{"compound": "Y3Zn4Al2", "space_group": "C2/m", "method": "r2SCAN", "distance between nearest zinc atoms [Å]": 2.55, "shortest Zn–Al distance [Å]": 2.57, "shortest Y–Zn distance [Å]": 3.00}
{"compound": "SrLaCuTe3", "space_group": "#63", "method": "r2SCAN+rVV10", "shortest Cu–Te distance [Å]": 2.64, "shortest La–Te distance [Å]": 3.17, "shortest Sr–Te distance [Å]": 3.34}
{"compound": "C18H28CoF6O6", "space_group": "#2", "method": "r2SCAN+rVV10", "shortest H–O distance [Å]": 0.98, "shortest H–C distance [Å]": 1.08, "shortest C–O distance [Å]": 1.26, "shortest C–F distance [Å]": 1.34, "distance between nearest carbon atoms [Å]": 1.38, "shortest Co–O distance [Å]": 2.01}
{"compound": "La4BiPTe2", "space_group": "P2/m", "method": "r2SCAN+rVV10", "shortest La–P distance [Å]": 3.03, "shortest La–Bi distance [Å]": 3.20, "shortest La–Te distance [Å]": 3.21}
{"compound": "LaPd2Ga2", "space_group": "I4/mmm", "method": "r2SCAN", "shortest Pd–Ga distance [Å]": 2.52, "shortest La–Pd distance [Å]": 3.35}
{"compound": "CaPbBr4", "space_group": "#10", "method": "r2SCAN+rVV10", "shortest Ca–Br distance [Å]": 2.90, "shortest Pb–Br distance [Å]": 3.03}
{"compound": "YbAgBi", "space_group": "#186", "method": "r2SCAN+rVV10", "shortest Ag–Bi distance [Å]": 2.88, "shortest Yb–Ag distance [Å]": 3.11}
{"compound": "KZnCrF6", "space_group": "#163", "method": "r2SCAN+U", "shortest Cr–F distance [Å]": 1.92, "shortest Zn–F distance [Å]": 2.04, "shortest K–F distance [Å]": 2.65}
{"compound": "Na5ICl4", "space_group": "#87", "method": "r2SCAN+rVV10", "shortest Na–Cl distance [Å]": 2.71, "shortest Na–I distance [Å]": 2.90}
{"compound": "RbZn(HSeO3)2Br", "space_group": "#13", "method": "r2SCAN", "shortest H–O distance [Å]": 1.00, "shortest Se–O distance [Å]": 1.68, "shortest Zn–O distance [Å]": 2.02, "shortest Zn–Br distance [Å]": 2.45, "shortest Rb–O distance [Å]": 2.98}
{"compound": "SrAg2Zn2", "space_group": "#129", "method": "r2SCAN", "shortest Ag–Zn distance [Å]": 2.58, "shortest Sr–Ag distance [Å]": 3.45}
{"compound": "C8H4K2O4", "space_group": "#14", "method": "r2SCAN+rVV10", "shortest H–C distance [Å]": 1.08, "shortest C–O distance [Å]": 1.26, "distance between nearest carbon atoms [Å]": 1.39, "shortest K–O distance [Å]": 2.62}
{"compound": "Sc3HfAl8", "space_group": "#156", "method": "r2SCAN", "distance between nearest aluminum atoms [Å]": 2.58, "shortest Hf–Al distance [Å]": 3.08, "shortest Sc–Al distance [Å]": 3.09}
{"compound": "ZrTi3C2S2", "space_group": "#156", "method": "r2SCAN", "shortest Ti–C distance [Å]": 2.17, "shortest Zr–C distance [Å]": 2.29, "shortest Ti–S distance [Å]": 2.52}
{"compound": "HgMnGa4Se8", "space_group": "#5", "method": "r2SCAN+rVV10", "shortest Ga–Se distance [Å]": 2.41, "shortest Mn–Se distance [Å]": 2.54, "shortest Hg–Se distance [Å]": 2.65}
{"compound": "C6H8CoO4", "space_group": "P2/c", "method": "r2SCAN+rVV10", "shortest H–C distance [Å]": 1.09, "shortest C–O distance [Å]": 1.26, "shortest Co–O distance [Å]": 1.94}
{"compound": "CsTlInH", "space_group": "#44", "method": "r2SCAN+rVV10", "shortest In–H distance [Å]": 1.89, "shortest Cs–H distance [Å]": 2.97, "shortest Tl–In distance [Å]": 3.16}
{"compound": "Ru2TaAl", "space_group": "#123", "method": "r2SCAN", "shortest Ru–Al distance [Å]": 2.66, "shortest Ru–Ta distance [Å]": 2.66}
{"compound": "Mg4PtZn", "space_group": "#216", "method": "r2SCAN", "shortest Mg–Pt distance [Å]": 2.63, "distance between nearest zinc atoms [Å]": 2.77, "shortest Mg–Zn distance [Å]": 2.79}
{"compound": "LaMg3In4", "space_group": "#123", "method": "r2SCAN", "shortest Mg–In distance [Å]": 3.09, "shortest La–In distance [Å]": 3.33}
{"compound": "Ce2PuN2Se2", "space_group": "#12", "method": "r2SCAN", "shortest Pu–N distance [Å]": 2.16, "shortest Ce–N distance [Å]": 2.37, "shortest Pu–Se distance [Å]": 2.91}
{"compound": "Ti2GaSi", "space_group": "Amm2", "method": "r2SCAN", "shortest Ga–Si distance [Å]": 2.45, "shortest Ti–Ga distance [Å]": 2.59, "shortest Ti–Si distance [Å]": 2.59}
{"compound": "InSeBr", "space_group": "#14", "method": "r2SCAN+rVV10", "shortest In–Se distance [Å]": 2.62, "shortest In–Br distance [Å]": 2.80}
{"compound": "TlMoHCl6", "space_group": "P1", "method": "r2SCAN+U+rVV10", "shortest H–Cl distance [Å]": 1.42, "shortest Mo–Cl distance [Å]": 2.34, "shortest Tl–Cl distance [Å]": 3.21}
{"compound": "Ti4WRh3", "space_group": "P4/mmm", "method": "r2SCAN", "shortest Ti–Rh distance [Å]": 2.64, "shortest Ti–W distance [Å]": 2.69}
{"compound": "C10H20CdN10O10", "space_group": "#2", "method": "r2SCAN+rVV10", "shortest O–H distance [Å]": 0.97, "shortest N–H distance [Å]": 1.03, "shortest C–H distance [Å]": 1.08, "shortest C–O distance [Å]": 1.24, "distance between nearest nitrogen atoms [Å]": 1.31, "shortest C–N distance [Å]": 1.34}
{"compound": "Ti2AuGa2", "space_group": "#127", "method": "r2SCAN", "distance between nearest gallium atoms [Å]": 2.46, "shortest Au–Ga distance [Å]": 2.51, "shortest Ti–Ga distance [Å]": 2.69}
{"compound": "Sr2AgRhO6", "space_group": "P21/c", "method": "r2SCAN", "shortest Rh–O distance [Å]": 1.94, "shortest Ag–O distance [Å]": 2.18, "shortest Sr–O distance [Å]": 2.47}
{"compound": "Sr2ZnOsO6", "space_group": "#87", "method": "r2SCAN", "shortest Os–O distance [Å]": 1.91, "shortest Zn–O distance [Å]": 2.06, "shortest Sr–O distance [Å]": 2.60}
{"compound": "K2Ni2TeO6", "space_group": "#12", "method": "r2SCAN+U", "shortest Te–O distance [Å]": 1.95, "shortest Ni–O distance [Å]": 2.10, "shortest K–O distance [Å]": 2.66}
{"compound": "NbFeCoGa", "space_group": "#216", "method": "r2SCAN", "shortest Fe–Ga distance [Å]": 2.58, "shortest Nb–Co distance [Å]": 2.58, "shortest Nb–Fe distance [Å]": 2.58}
{"compound": "AgSeS5", "space_group": "#2", "method": "r2SCAN+rVV10", "distance between nearest sulfur atoms [Å]": 2.02, "shortest Se–S distance [Å]": 2.25, "shortest Ag–S distance [Å]": 2.43, "shortest Ag–Se distance [Å]": 2.55}